First-principles data

Task: estimate the r2SCAN meta-GGA result for the point defect Si_Ga (site 1 of 3) in ordered In0.375Ga0.375Al0.25Sb (space group Cm) (site fraction 1/9).
Answer: lattice parameter a 7.745 angstrom, lattice constant b 4.467 angstrom, cell length c 29.19 angstrom, ⟨d⟩ from the doped site to its 4 NNs 2.674 angstrom and change in average atomic volume 0.373 %

Task: estimate the r2SCAN meta-GGA result for the point defect Ag_Cd (site 2 of 4) in ordered Cd0.5Zn0.5S0.375Se0.625 (space group P3m1) (doped with 8.33% silver).
Answer: lattice parameter a 4.065 angstrom, cell length c 27.18 angstrom, ⟨d⟩ from the doped site to its 4 NNs 2.556 angstrom and change in average atomic volume -0.568 %

Q: What does r2SCAN meta-GGA give for PdCu2Sn4 (space group R-3m)?
A: The lattice parameter a is 4.280 angstrom, the cell length c is 27.05 angstrom, the ρ is 8.224 g/cm^3, the ⟨d_NN⟩ is 2.676 angstrom and the min. internuclear distance is 2.628 angstrom.

Task: estimate the r2SCAN meta-GGA result for Pd substituting for Co in TaCo2Al (space group Fm-3m) (1 in 16).
Answer: lattice parameter a 5.954 angstrom, ⟨d⟩ from the doped site to its 8 NNs 2.640 angstrom and change in average atomic volume 1.666 %

Task: estimate the HSE06 hybrid DFT result for the point defect Rh_Mo in zinc molybdenum oxide (space group P2/c) (site fraction 1/4).
Answer: lattice parameter a 4.679 angstrom, lattice constant b 5.717 angstrom, cell length c 4.918 angstrom, ⟨d⟩ from the doped site to its 4 NNs 1.877 angstrom and change in average atomic volume -0.487 %

Task: estimate the DFT (PBEsol) result for CoNiSi4 (space group Pmmn).
Answer: lattice parameter a 3.767 angstrom, lattice constant b 5.341 angstrom and cell length c 7.545 angstrom

Task: estimate the DFT (PBEsol) result for the point defect Ag_Sb (3-fold site) in Sb4Te3 (space group R-3m) (site fraction 1/16).
Answer: lattice parameter a 4.265 angstrom, cell length c 40.06 angstrom, ⟨d⟩ from the doped site to its 3 NNs 2.849 angstrom and change in average atomic volume -2.894 %

Task: estimate the r2SCAN meta-GGA result for the point defect Sb_Sn in Mg2ScSn (space group P4/mmm) (site fraction 1/8).
Answer: lattice parameter a 4.356 angstrom, cell length c 4.562 angstrom, ⟨d⟩ from the doped site to its 12 NNs 3.148 angstrom and change in average atomic volume -0.008 %

Q: What does r2SCAN meta-GGA give for the point defect Br_C (4-fold site) in Al8C3N4 (space group R-3m) (site fraction 1/9)?
A: The lattice parameter a is 3.245 angstrom, the cell length c is 55.89 angstrom, the ⟨d⟩ from the doped site to its 4 NNs is 2.474 angstrom and the change in average atomic volume is 2.986 %.

Task: estimate the r2SCAN meta-GGA result for the point defect Cd_In (site 2 of 2) in ordered Sc0.375In0.25Al0.375N (space group R3m) (doped with 25% cadmium).
Answer: lattice parameter a 3.096 angstrom, cell length c 61.14 angstrom, ⟨d⟩ from the doped site to its 6 NNs 2.378 angstrom and change in average atomic volume 0.415 %

Task: estimate the r2SCAN meta-GGA result for HfTa5N6 (space group P-3m1).
Answer: lattice parameter a 2.929 angstrom and cell length c 17.66 angstrom

Task: estimate the r2SCAN meta-GGA result for the point defect Cu_Mg in MgLa2SiO6 (space group R-3) (site fraction 1/7).
Answer: lattice parameter a 5.405 angstrom, cell length c 13.14 angstrom, ⟨d⟩ from the doped site to its 6 NNs 2.054 angstrom and change in average atomic volume 0.212 %

Task: estimate the rVV10 result for the point defect Si_Ga (site 3 of 8) in ordered GaTe0.5Se0.375S0.125 (space group P1) (site fraction 1/16).
Answer: lattice parameter a 4.023 angstrom, lattice constant b 6.891 angstrom, cell length c 16.93 angstrom, ⟨d⟩ from the doped site to its 4 NNs 2.433 angstrom and change in average atomic volume 0.301 %

Task: estimate the DFT (PBEsol) result for CoPt6Ni5 (space group P4/mmm).
Answer: lattice parameter a 3.787 angstrom and cell length c 10.77 angstrom

Q: What does r2SCAN meta-GGA give for the point defect Sn_Ni in La2CoNiO6 (space group R-3) (site fraction 1/4)?
A: The lattice parameter a is 5.511 angstrom, the cell length c is 13.19 angstrom, the ⟨d⟩ from the doped site to its 6 NNs is 2.035 angstrom and the change in average atomic volume is 1.899 %.

Task: estimate the r2SCAN meta-GGA result for ordered In0.8Al0.2As0.2Sb0.8 (space group Imm2).
Answer: lattice parameter a 4.516 angstrom, lattice constant b 4.516 angstrom and cell length c 31.97 angstrom

Task: estimate the r2SCAN meta-GGA result for GaAl5P2As4 (space group P3m1).
Answer: lattice parameter a 3.966 angstrom and cell length c 19.43 angstrom

Task: estimate the r2SCAN meta-GGA result for ordered Cd0.75Zn0.25Se (space group P-43m).
Answer: lattice parameter a 6.018 angstrom

Task: estimate the r2SCAN meta-GGA result for the point defect Mn_Nb in Nb3Al2C (space group P4_132) (site fraction 1/12).
Answer: lattice parameter a 7.062 angstrom, ⟨d⟩ from the doped site to its 2 NNs 2.094 angstrom and change in average atomic volume -1.267 %

Q: What does r2SCAN meta-GGA give for Cd2OTe (space group I-42d)?
A: The lattice parameter a is 5.797 angstrom, the cell length c is 11.33 angstrom, the ρ is 6.430 g/cm^3, the ⟨d_NN⟩ is 2.374 angstrom and the min. internuclear distance is 2.218 angstrom.

Task: estimate the DFT (PBEsol) result for a film with its surfaces parallel to the (110) planes of Zr2NbIn (with a thickness of about 12 Å).
Answer: lattice parameter a 4.973 angstrom, lattice constant b 6.652 angstrom, ⟨d_NN⟩ 2.902 angstrom and separation of the outermost nuclei along the surface normal 10.17 angstrom

Q: What does r2SCAN meta-GGA give for Mn substituting for Sc in YScPt2 (space group Fm-3m) (1 in 8)?
A: The lattice parameter a is 6.765 angstrom, the ⟨d⟩ from the doped site to its 8 NNs is 3.011 angstrom and the change in average atomic volume is -0.615 %.

Q: What does r2SCAN meta-GGA give for CaAu10Ag2 (space group P-1)?
A: The lattice parameter a is 5.758 angstrom, the lattice constant b is 7.130 angstrom and the cell length c is 7.225 angstrom.

Task: estimate the r2SCAN meta-GGA result for ThFe2Ge2 (space group I4/mmm).
Answer: lattice parameter a 4.114 angstrom, cell length c 9.763 angstrom, ρ 9.826 g/cm^3, ⟨d_NN⟩ 2.502 angstrom and min. internuclear distance 2.330 angstrom
In experiments on it, a = 4.098, c = 10.222 Å (ThCr2Si2 type).